Simulation summary

DFT-r2SCAN gives an O atom (bonded to 1 In and 2 Ga; 2.24 Å from the defect) at an O vacancy holding one H (charge -1; as H on metal; the missing O was bonded to 1 In and 2 Ga; nearest metals Ga at 1.6 Å, Ga at 1.8 Å, In at 2.3 Å, Zn at 3.2 Å and Zn at 3.2 Å) in low-density non-crystalline InGaZnO4 (mass density 4.75 g/cm³) (remark: such values missed their lab check; a learned potential made the glass; metals trap two of the electrons, and in HSE06 such forms are almost never as stable as charge +1) a ¹⁷O NMR quadrupolar coupling parameter C_Q of 4.91 MHz and an asymmetry parameter of the nuclear quadrupole interaction of 0.63.